DFT results

[r2SCAN] IrPtSe₃Te (Pnma), temperature: 300: mean lattice thermal conductivity with one isotope of each element at 300 K by the Boltzmann equation in r2SCAN = 17.96 W/(m K), share of the heat-carrying phonons' scattering that is by four-phonon collisions at 300 K by the Boltzmann equation in r2SCAN = 5.4 %, free path beyond which half of the heat is carried at 300 K by the Boltzmann equation in r2SCAN = 107.2 nm
[r2SCAN] As₂CaGaSi₅Zn (P-3m1), temperature: 300: mean lattice thermal conductivity with one isotope of each element at 300 K by the Boltzmann equation in r2SCAN = 13.48 W/(m K), share of the heat-carrying phonons' scattering that is by four-phonon collisions at 300 K by the Boltzmann equation in r2SCAN = 10.9 %, free path beyond which half of the heat is carried at 300 K by the Boltzmann equation in r2SCAN = 35.7 nm
[r2SCAN+rVV10] In₃S₃Tl (Pnnm), temperature: 300: mean lattice thermal conductivity with one isotope of each element at 300 K by the Boltzmann equation in r2SCAN = 1.14 W/(m K), share of the heat-carrying phonons' scattering that is by four-phonon collisions at 300 K by the Boltzmann equation in r2SCAN = 10.8 %, free path beyond which half of the heat is carried at 300 K by the Boltzmann equation in r2SCAN = 26.4 nm
[r2SCAN+rVV10] As₃P₄Si₄Sn₃ (P-6), temperature: 300: mean lattice thermal conductivity with one isotope of each element at 300 K by the Boltzmann equation in r2SCAN = 32.46 W/(m K), share of the heat-carrying phonons' scattering that is by four-phonon collisions at 300 K by the Boltzmann equation in r2SCAN = 15.8 %, free path beyond which half of the heat is carried at 300 K by the Boltzmann equation in r2SCAN = 182.4 nm